1. rutile titanium(IV) oxide in P4₂/mnm, complex formed by Al substituting for Ti and Ga substituting for Ti, charge -1, spin 1/2, about C1 symmetry, nucleus: O with 2 Ti at 1.89 to 1.99 Å and 1 Al at 1.94 Å, 2.69 Å from the atom with the most spin, mean of 2 alike: r2SCAN on HSE06 geometries (remark: this charge is never the stable one) net spin on the atom (in its Voronoi cell) 0.035 electrons
2. 4H-carborundum, interstitial Ir atom, 4H polytype, charge +2, spin 1/2, about Cs symmetry, nucleus: Si with 4 C at 1.76 to 2.04 Å and 1 Ir at 2.18 Å, 2.18 Å from the atom with the most spin: PBEsol on HSE06 geometries (remark: this charge is never the stable one; sensitive to the k-mesh) net spin on the atom (in its Voronoi cell) 0.035 electrons
3. elemental silicon, complex formed by Ga at a substitutional site and an interstitial Cr atom, charge +1, spin 2, about Cs symmetry, nucleus: Si with 4 Si at 2.33 to 2.41 Å and 1 Cr at 2.54 Å, 2.54 Å from the atom with the most spin: r2SCAN on HSE06 geometries net spin on the atom (in its Voronoi cell) 0.068 electrons
4. gallium monophosphide, Au substituting for Ga, charge -1, spin 1/2, about Cs symmetry, nucleus: Au with 4 P at 2.40 to 2.42 Å, part of the defect, 2.42 Å from the atom with the most spin: HSE06 hybrid DFT net spin on the atom (in its Voronoi cell) 0.228 electrons, net s spin on the atom (in its PAW sphere) -0.004 electrons, net p spin on the atom (in its PAW sphere) 0.048 electrons, net d spin on the atom (in its PAW sphere) 0.144 electrons
5. zinc monoxide, Rh substituting for Zn, charge +1, spin 1, about C3v symmetry, nucleus: Rh with 5 O at 2.04 to 2.08 Å, part of the defect and with the most spin: r2SCAN on HSE06 geometries net spin on the atom (in its Voronoi cell) 1.400 electrons
6. cubic Y2O3 in Ia-3, interstitial H next to interstitial H, charge +1, spin 1/2, about C1 symmetry, nucleus: Y with 6 O at 2.28 to 2.30 Å and 1 H at 2.44 Å, 2.44 Å from the atom with the most spin: PBEsol on HSE06 geometries (remark: this charge is never the stable one) net spin on the atom (in its Voronoi cell) 0.001 electrons
7. baddeleyite-type hafnium(IV) oxide, complex formed by Sn substituting for Hf and W substituting for Hf, charge -1, spin 1/2, about C1 symmetry, nucleus: Hf with 7 O at 2.05 to 2.24 Å, 3.4 Å from the atom with the most spin: DD-PBE0 on HSE06 geometries (remark: this charge is never the stable one; may be spin-contaminated) net spin on the atom (in its Voronoi cell) 0.004 electrons
8. HfZrO4 in Pc, La on Zr's site next to Y on Zr's site, polar orthorhombic phase, Hf and Zr in alternate (001) planes, charge -1, spin 1/2, about C1 symmetry, nucleus: La with 8 O at 2.29 to 2.94 Å, part of the defect, 2.29 Å from the atom with the most spin: PBEsol on HSE06 geometries (remark: this charge is never the stable one) net spin on the atom (in its Voronoi cell) 0.038 electrons
9. aluminium nitride, complex formed by O substituting for N and Ti substituting for Al, charge 0, spin 1, about Cs symmetry, nucleus: Al with 4 N at 1.84 to 1.91 Å, 3.15 Å from the atom with the most spin, mean of 2 alike: HSE06 hybrid DFT net spin on the atom (in its Voronoi cell) 0.006 electrons, net s spin on the atom (in its PAW sphere) 0.001 electrons, net p spin on the atom (in its PAW sphere) 0.002 electrons
10. HfSiO4 in I41/amd, La on Hf's site next to Ti on Hf's site, charge +1, spin 1, about C1 symmetry, nucleus: Si with 4 O at 1.60 to 1.64 Å, 1.64 Å from the atom with the most spin: HSE06 hybrid DFT net spin on the atom (in its Voronoi cell) -0.008 electrons, net s spin on the atom (in its PAW sphere) -0.003 electrons, net p spin on the atom (in its PAW sphere) -0.007 electrons, net d spin on the atom (in its PAW sphere) 0.001 electrons
11. wurtzite GaN in P63mc, Cd on Ga's site next to Mn on Ga's site, charge -1, spin 2, about Cs symmetry, nucleus: Ga with 4 N at 1.95 Å, 3.18 Å from the atom with the most spin, mean of 2 alike: DD-PBE0 on HSE06 geometries net spin on the atom (in its Voronoi cell) 0.005 electrons
12. β-Ga2O3 in C2/m, Mo on Ga's site, charge +1, spin 1, on the Ga site with 6 O at a mean 2.00 Å, about C1 symmetry, nucleus: Mo with 6 O at 1.94 to 2.11 Å, part of the defect and with the most spin: DD-PBE0 on HSE06 geometries net spin on the atom (in its Voronoi cell) 1.627 electrons
13. rutile SnO2 in P42/mnm, Ga on Sn's site next to N on O's site, charge -1, spin 1/2, about C2v symmetry, nucleus: Sn with 6 O at 2.04 to 2.07 Å, 4.76 Å from the atom with the most spin: r2SCAN on HSE06 geometries net spin on the atom (in its Voronoi cell) -0.001 electrons
14. hexagonal lanthanum sesquioxide, complex formed by F substituting for O and an O monovacancy, charge -1, spin 1, on the O site with 6 La at a mean 2.73 Å and the O site with 4 La at a mean 2.39 Å, about Cs symmetry, nucleus: La with 6 O at 2.31 to 2.75 Å and 1 F at 2.93 Å, 3.71 Å from the atom with the most spin: DD-PBE0 on HSE06 geometries net spin on the atom (in its Voronoi cell) 0.131 electrons
15. disilicon dinitride oxide in Cmc2₁, Sc substituting for Si, charge 0, spin 1/2, about C1 symmetry, nucleus: Sc with 1 O at 1.87 Å and 4 N at 1.98 to 2.86 Å, part of the defect, 2.19 Å from the atom with the most spin: PBEsol on HSE06 geometries net spin on the atom (in its Voronoi cell) -0.009 electrons
16. monoclinic ZrO2 in P21/c, Ti on Zr's site, charge -1, spin 1/2, about C1 symmetry, nucleus: Zr with 7 O at 2.06 to 2.29 Å, 3.43 Å from the atom with the most spin: r2SCAN on HSE06 geometries net spin on the atom (in its Voronoi cell) 0.006 electrons
17. carbon in Fd-3m, complex formed by Be at a substitutional site and Sn at a substitutional site, charge -1, spin 1/2, about C3v symmetry, nucleus: C with 4 C at 1.52 to 1.57 Å and 1 Be at 2.06 Å, 2.06 Å from the atom with the most spin, mean of 3 alike: r2SCAN on HSE06 geometries net spin on the atom (in its Voronoi cell) 0.021 electrons
18. zirconium(IV) silicate in I4₁/amd, complex formed by F substituting for O and P substituting for Si, charge +1, spin 1/2, about Cs symmetry, nucleus: Si with 4 O at 1.63 to 1.65 Å, 2.72 Å from the atom with the most spin: DD-PBE0 on HSE06 geometries (remark: this charge is never the stable one) net spin on the atom (in its Voronoi cell) 0.021 electrons
19. magnesium monoxide, Re substituting for Mg, charge +2, spin 3/2, about Oh symmetry, nucleus: Re with 6 O at 2.04 Å, part of the defect and with the most spin: HSE06 hybrid DFT net spin on the atom (in its Voronoi cell) 2.251 electrons, net s spin on the atom (in its PAW sphere) 0.023 electrons, net p spin on the atom (in its PAW sphere) 0.020 electrons, net d spin on the atom (in its PAW sphere) 2.304 electrons
20. gallium monoarsenide, complex formed by a Ga-on-As antisite and Zn substituting for Ga, charge 0, spin 1/2, about Cs symmetry, nucleus: Ga with 3 Ga at 2.40 to 2.50 Å, part of the defect and with the most spin: r2SCAN on HSE06 geometries (remark: probably depends on the cell's size) net spin on the atom (in its Voronoi cell) 0.203 electrons
21. alpha-Al2O3 in R-3c, Bi on Al's site, charge +1, spin 1/2, about C3 symmetry, nucleus: O with 3 Al at 1.84 to 1.98 Å and 1 Bi at 2.08 Å, 2.08 Å from the atom with the most spin, mean of 3 alike: r2SCAN on HSE06 geometries net spin on the atom (in its Voronoi cell) 0.171 electrons
22. zincblende Si₀.₅Ge₀.₅ in F-43m, Cd substituting for Si, an ordered alloy, charge 0, spin 1, about C3v symmetry, nucleus: Ge with 3 Si at 2.37 Å and 1 Cd at 2.50 Å, 4.21 Å from the atom with the most spin: r2SCAN on HSE06 geometries (remark: the ground state is unsure; probably depends on the cell's size) net spin on the atom (in its Voronoi cell) 0.010 electrons
23. bixbyite In2O3 in Ia-3, Ru on In's site, charge +1, spin 1, on the In site with 6 O at a mean 2.18 Å, about Ci symmetry, nucleus: In with 6 O at 2.12 to 2.29 Å, 3.34 Å from the atom with the most spin, mean of 2 alike: DD-PBE0 on HSE06 geometries net spin on the atom (in its Voronoi cell) 0.009 electrons
24. zinc-blende InP in F-43m, C on P's site next to Cd on In's site, charge -1, spin 1/2, about C3v symmetry, nucleus: In with 4 P at 2.55 to 2.57 Å, 6.57 Å from the atom with the most spin, mean of 3 alike: DD-PBE0 on HSE06 geometries net spin on the atom (in its Voronoi cell) 0.005 electrons